Computed values

Formula  System  Functional  Remark  Result
a Ga dangling bond (backed by two As and one O) near the interface of Al2O3 on cation-terminated In0.5Ga0.5As(001)  0.5 Å into the In0.5Ga0.5As from interface 1, the upper cation-terminated (001) face of In0.5Ga0.5As against Al2O3, total charge 0, reaction: among the atoms of Ga• + HCl, a step that breaks As-In, In-O, O-Al and Cl-H and forms In-O, In-Cl, Ga-H and Al-O  LC-ωPBE  one path at one site in one model; the reactants have a lower arrangement; not checked against measurements  energy of the initial state with respect to the neutral dangling bond plus free HCl 0.15 eV
O_2Ge≡Si• near the interface of SiO$_2$ on Ge(001)  1.1 Å into the amorphous SiO2 from interface 2, total charge 0, reaction: Si• + HCl → Si-Cl + H  LC-ωPBE  one path at one site in one model; not checked against measurements  energy of the initial state with respect to the neutral dangling bond plus free HCl 0.65 eV; E$_{TS}$ − E(DB⁰) − E(HCl, gas) 0.84 eV; ΔE of reaction, isolated reactants to isolated products 0.01 eV
dangling orbital on indium coordinated by two P and one O in the vicinity of the interface that Al$_2$O$_3$ forms with the In-terminated (001) surface of InP  0.5 Å into the InP from interface 1, the upper cation-terminated (001) face of InP against Al2O3, total charge 0, reaction: In• + HCl → In-Cl + H  r²SCAN  one path at one site in one model; the released atom ends up bonded, not free; not checked against measurements  energy of the initial state with respect to the neutral dangling bond plus free HCl -0.17 eV